Compound & Symmetry & System & Theory & Remark & ΔE (vs. Cm phase) [meV per atom] \\
\hline
CuAu-ordered GaAlN2 & P-4m2 & - & optB88-vdW & doubtful: it includes the strain energy of another functional's geometry & 5.83 \\
SiC & P6$_3$/mmc & - & PET-OMat-S (machine-learned potential) & - & 37.55 \\
zinc-blende Si$_{0.5}$Ge$_{0.5}$ & F$\bar{4}$3m & - & PET-OMAD-S (machine-learned potential) & - & 0.57 \\
4H-ZnS & P63mc & started as P63mc & GGA-PBEsol & - & 0.32 \\
ordered Si$_{0.5}$Sn$_{0.5}$ & P6$_3$mc & - & MS2 & doubtful: it includes the strain energy of another functional's geometry & -205.6 \\
zinc-blende GeC & F$\bar{4}$3m & - & GGA-PBEsol & - & -393.2 \\
CuPt-type In$_{0.5}$Ga$_{0.5}$As & - & - & GGA-PBE & - & 1.95 \\
Zn2SSe & P-4m2 & - & LDA (VWN) & doubtful: it includes the strain energy of another functional's geometry & 3.02 \\
ZrCu & Cmcm & - & MEAM (force field) & doubtful: it relaxed to a cell whose proportions differ from the given one's by over 8% & 16.74 \\
ordered In$_{0.5}$Al$_{0.5}$N & Pna2$_1$ & - & GGA-PBEsol & - & -77.94 \\
ordered Mg$_{0.5}$Zn$_{0.5}$O & P3m1 & - & SevenNet-0 (machine-learned potential) & - & -1.37 \\
Ta$_2$O$_5$ & Pmmn & - & GGA-PBE & - & -57.35 \\
ilmenite-type SnZnO$_3$ & - & - & GGA-PBE & - & -133.8 \\